crystal & symmetry & case & method & remark & work function [eV] \\
\hline
orthorhombic perovskite NbO$_3$Sr & - & (001) surface, thickness t = 11.3 Å & DFT-PBEsol & - & 2.84 \\
Ni$_5$Ti & - & (010)-oriented slab, t ≈ 10 Å, outermost Ni atoms replaced with Pd & BEEF-vdW & - & 4.90 \\
tetragonal Ag$_9$Cu & P4/m & (110) surface, thickness t = 18.0 Å & DFT-PBEsol & - & 4.19 \\
monoclinic Pd$_2$Pt$_4$V & C2/m & (110) surface, thickness t = 3.5 Å & rev-vdW-DF2 & - & 5.12 \\
tetragonal Mo$_3$V$_5$ & P4/mmm & (110) surface, thickness t = 6.4 Å & HISS & - & 4.93 \\
Ag$_2$Pt$_3$ & - & (0001)-oriented slab, t ≈ 12 Å, outermost Pt atoms replaced with Ni & DFT-PBEsol & - & 5.08 \\
cubic BaGeIr & P2$_1$3 & (001) surface, thickness t = 10.1 Å & rev-vdW-DF2 & - & 3.00 \\
tetragonal Rh$_5$Ta$_4$ & I4/mmm & (100) surface, thickness t = 12.6 Å & DFT-HSE06 & - & 4.35 \\
rhombohedral Ag$_2$AuGaLa$_4$ & R-3m & (11-20) surface, thickness t = 7.9 Å & sX-LDA & - & 3.28 \\
rhombohedral V$_7$W$_6$ & R-3m & (10-11) surface, thickness t = 8.4 Å & DFT-PBEsol & - & 4.37 \\
Mg2ZrRh & P4mm & (110) surface, 6.9 Å film & rMS-RPBEl & - & 3.67 \\
cubic CoGaRuV & F-43m & (110) surface, thickness t = 4.1 Å & DFT (LDA) & - & 4.90 \\
monoclinic AuZn$_5$ & P2$_1$/m & (010) surface, thickness t = 16.0 Å & AM05 & - & 3.72 \\
orthorhombic N$_2$TiV$_2$W & Imm2 & (100) surface, thickness t = 7.9 Å & DFT-HSE06 & - & 3.67 \\
cubic AgBaPdSr & F-43m & (110) surface, thickness t = 16.2 Å & DFT-PBEsol & - & 2.24 \\
RhBi2 & P-1 & (110) surface, 9.7 Å film & DFT-PBEsol & - & 4.12 \\
hexagonal Al$_3$CuLa$_3$Pd$_2$ & P-62m & (10-10) surface, thickness t = 6.3 Å & DFT-HSE06 & - & 2.46 \\
rhombohedral NiO$_2$Pt & R-3m & (11-20) surface, thickness t = 4.3 Å & DFT-r2SCAN & not the ground state; doubtful: the cell isn't fully relaxed & 4.71 \\
hexagonal AgCo$_3$Ni$_2$ & P-6m2 & (11-20) surface, thickness t = 7.6 Å & DFT-PBEsol & - & 4.43 \\
orthorhombic Cu$_2$La$_2$O$_5$ & Pbam & (010) surface, thickness t = 5.2 Å & DFT-r2SCAN & doubtful & 4.08 \\
tetragonal N$_4$TaTi$_4$ & I4/m & (100) surface, thickness t = 6.6 Å & GAM & - & 2.97 \\
hexagonal C$_2$Hf$_4$InZn & P-6m2 & (11-20) surface, thickness t = 8.2 Å & DFT-PBEsol & - & 3.29 \\
PrZnSbO & P4/nmm & (101) surface, 3.7 Å film & MGGAC & - & 3.59 \\
Mg8Rh2Au & C2/m & (001) surface, 12.4 Å film & DFT-HSE06 & - & 2.97 \\